Experimentally, Sn (grey tin, Fd-3m) has a formation enthalpy of -2.09 kJ/mol (298 K, relative to white tin). At the r²SCAN+rVV10 level, Sn (Pm-3m, no. 221) shows a formation energy of 0.10 eV per atom.
At the r2SCAN level, elpasolite Cs2NaScF6 (Fm-3m) shows a formation energy of -3.60 eV per atom.
In experiments on TeO2 (P41212), the formation enthalpy is -322.6 kJ/mol (298 K). According to r²SCAN+rVV10, TeO2 (C2/c, no. 15) has a formation energy of -1.08 eV per atom.
According to r²SCAN+U, MnFeCrO4 (Imma, no. 74) has a formation energy of -2.08 eV per atom.
At the HSE06 level, NaGeS2 (P-1, no. 2) shows a formation energy of -0.79 eV per atom.
At the r²SCAN+U level, CrTaMo2O10 (P4/n, no. 85) shows a formation energy of -2.25 eV per atom.
According to r2SCAN, Li4BiCu3Sb6S14 (P3, no. 143) has a formation energy of -0.53 eV per atom.
According to r²SCAN+rVV10, KPb12MoS14 (P1, no. 1) has a formation energy of -0.70 eV per atom.
According to r2SCAN, Hf3Ta2C5 (Immm, no. 71) has a formation energy of -0.96 eV per atom.
At the r2SCAN level, CaAgTlIn (Pnma, no. 62) shows a formation energy of -0.35 eV per atom.
At the r2SCAN level, NaAgBeSiS4 (Pc, no. 7) shows a formation energy of -0.90 eV per atom.
According to r2SCAN, CsGdF4 (Cmcm) has a formation energy of -3.87 eV per atom.
According to r²SCAN+rVV10, BaLa8 (P-3, no. 147) has a formation energy of 0.00 eV per atom.
At the r2SCAN level, CuSc7Zr8N16 (Cm) shows a formation energy of -1.95 eV per atom.
At the r²SCAN+rVV10 level, CsLa3Te4 (R-3m, no. 166) shows a formation energy of -1.79 eV per atom.
According to r2SCAN, Ti3Re2NiCu3 (I4mm, no. 107) has a formation energy of -0.24 eV per atom.
According to r2SCAN, La2NS (R-3m, no. 166) has a formation energy of -1.97 eV per atom.
According to HSE06, AgInZrF8 (C2/c) has a formation energy of -2.94 eV per atom.
At the r²SCAN+U level, AlNb7V7AsO32 (P1, no. 1) shows a formation energy of -2.72 eV per atom.
According to r²SCAN+rVV10, CaAu(BF4)F6 (P3, no. 143) has a formation energy of -2.41 eV per atom.
At the r2SCAN level, YHf3N4 (P63/mmc) shows a formation energy of -1.91 eV per atom.
At the r2SCAN level, V17Si40 (P1, no. 1) shows a formation energy of -0.34 eV per atom.
According to r2SCAN, Ti4AlC3 (P6_3/mmc, no. 194) has a formation energy of -0.91 eV per atom.
According to r2SCAN, Sc2Ta4Al7 (R-3m) has a formation energy of -0.41 eV per atom.